HSE06 run on As3O6Sb in #4 finished: calculated lowest direct bandgap = 4.92 eV
r2SCAN+rVV10 run on In8AlAs9 in I-4m2 finished: density = 5.44 g cm⁻³, signed distance to the hull of all other phases (positive above) = 4 meV atom⁻¹, E_coh per atom = 3.29 eV atom⁻¹